With optB88-vdW//rev-vdW-DF2, we obtain for the reaction Ti(N(CH3)2)3(Cp)* + H* → Ti(N(CH3)2)3* + CpH* on Si-terminated C54-TiSi2(111) precovered with 13.2 H per nm² (periodic surface cell of 1.82 square nanometres) (remark: the same calculation in rev-vdW-DF2 missed its lab check on clean surfaces' barriers; the surface itself rearranges; the layer rearranges into a lower form than its reference; the layer has a lower arrangement that the search missed; the search may have missed a lower arrangement of the layer; may include a further rebuilding of the surface; the barrier may be too low, as DFT didn't follow the whole path; only an estimate, as no saddle converged) an activation energy relative to the separately adsorbed reactants of 1.40 eV.